Simulation summary

r2SCAN+rVV10 gives V substituting for Mo (site 4 of 4) in W5Mo7 [P2/m] (1 in 14) an energy of substitution of -0.49 eV. DFT-PBEsol gives a Nb atom occupying a vanadium lattice site in paramontroseite VO₂ (1 in every 8 substituted) an energy of substitution of -0.71 eV. r2SCAN+D3(BJ) gives an Y atom occupying a Sc lattice site (site 2 of 2) in MgSc₄Ag₅ [P4/mmm] (1 in every 16 substituted) (remark: doubtful: it includes the strain energy of another functional's geometry) an energy of substitution of 0.06 eV. DFT-PBEsol predicts that Co substituting for Fe in VFeIrPt [Pmmm] (1 in 8) (remark: doubtful) has an energy of substitution of 0.18 eV. DFT-HSE06 gives a Pb atom occupying an Al lattice site in Ba₃AlO₅ [I4/mcm] (1 in every 8 substituted) an energy of substitution of 4.75 eV. DFT-r2SCAN gives a Cu atom occupying a Zn lattice site in SrZn₂P₂ [P3̄m1] (1 in every 12 substituted) an energy of substitution of 0.90 eV. r2SCAN+rVV10 predicts that an As atom occupying a Se lattice site (next to 1 Cd, 1 Mg and 2 Zn) in MgCdZn₂Se₄ [Cm] (1 in every 16 substituted) (remark: doubtful: it includes the strain energy of another functional's geometry) has an energy of substitution of 2.52 eV. DFT-HSE06 predicts that a Fe atom occupying an In lattice site in h-YInO₃ (1 in every 6 substituted) has an energy of substitution of -0.37 eV. DFT-HSE06 predicts that Cu substituting for Au in AuAg2 [Fddd] (1 in 8) has an energy of substitution of 0.34 eV. r2SCAN+rVV10 gives a Ba atom occupying a K lattice site (9-fold site) in K₃Ni₂F₇ [I4/mmm] (1 in every 6 substituted) (remark: not the ground state) an energy of substitution of -1.03 eV. MACE-MPA-0 (machine-learned potential) predicts that a Pd atom occupying a Ru lattice site in TiTa₃RuCo₇ [R3m] (1 in every 4 substituted) has an energy of substitution of 0.09 eV. DFT-r2SCAN gives a Ta atom occupying a W lattice site in WAl₅ [P6₃22] (1 in every 6 substituted) an energy of substitution of -0.26 eV.